compound  space group  system  theory  result
IrRuSi₂  Pmn2₁, No. 31  -  mBEEF  DOS within ~0.2 eV of E_F 0.265 states/eV per atom
TaPdGe₂  P4/nmm, No. 129  lattice parameters set to TaCuGe₂ values  r2SCAN meta-GGA  DOS within ~0.2 eV of E_F 0.472 states/eV per atom
Mn2AlPb  I4mm  -  OFR2  DOS within ~0.2 eV of E_F 0.763 states/eV per atom; Fermi-surface average of v_F 1.811 10⁵ m/s
Ta₅Ru  Cmmm, No. 65  [100] axis strained uniaxially by +3%  HSE06 hybrid DFT  DOS within ~0.2 eV of E_F 0.632 states/eV per atom; E_strained − E_unstrained 7.645 meV per atom; uniaxial stress (tension positive) 5.456 GPa